Simulation summary

Formula; Space group; System; experimental value; Method; Remark; Surface formation energy [J m⁻²]
Fe3Al4; I4/mmm; (100) surface plane, 5.9 Å thick; -; MACE-MPA-0 (machine-learned potential); -; 1.82
NiAgCu4; P-3m1; (10-10) surface plane, 9.0 Å thick; -; MACE-MPA-0 (machine-learned potential); -; 1.18
anatase-type ZrO2; I41/amd; (110) surface, 4.2 Å film; ZrO2 (monoclinic, P21/c): mean surface energy 1.9 J/m² (surface enthalpy, derived from calorimetric data); rigid-ion Morse (force field); -; 2.71
Ti2RhN; R-3m; (11-20) surface plane, 5.8 Å thick; -; HISS; doubtful: it includes the strain energy of another functional's geometry; 2.45
V4AlC2P; P-6m2; (11-20) surface plane, 4.4 Å thick; -; SevenNet-l3i5 (machine-learned potential); -; 2.42
IrCo3Ni2; P3m1; (11-20) surface plane, 3.8 Å thick; -; DFT (PBEsol); -; 2.84
Zr5NbC5; C2/m; (100) surface, 4.9 Å film; -; SevenNet-0 (machine-learned potential); doubtful; 3.25
La2WMoC3; Cm; (010) surface plane, 3.4 Å thick; -; HISS; doubtful: it includes the strain energy of another functional's geometry; 1.53
RhCo; I4_1/amd; (101) surface plane, 13.0 Å thick; -; hybrid DFT (HSE06); doubtful: it includes the strain energy of another functional's geometry; 1.89
Y2ScTe2; P4/mbm; (101) surface, 12.4 Å film; -; HSE12s; doubtful: it includes the strain energy of another functional's geometry; 0.84
Nb4SnC2P; P-6m2; (11-20) surface plane, 8.1 Å thick; -; DFT (r2SCAN); -; 2.33
RbLi2YCl6; R-3; (11-20) surface plane, 6.5 Å thick; -; hybrid DFT (HSE06); -; 0.19
Hf2CrIn; P4/mmm; (110) surface plane, 4.6 Å thick; -; DFT (r2SCAN); doubtful: the cells may be in different spin or electronic states, so their differences needn't come from the stated change; 1.86
ordered Mg0.4Zn0.6S; Imm2; (100) surface plane, 7.7 Å thick; -; HISS; doubtful: it includes the strain energy of another functional's geometry; 0.56
MgNi6Ge6; P6/mmm; (10-11) surface plane, 3.8 Å thick; -; PET-OMat-S (machine-learned potential); -; 0.97
Ca2SiO4; C2/c; (001) surface, 14.9 Å film; -; hybrid DFT (HSE06); -; 0.71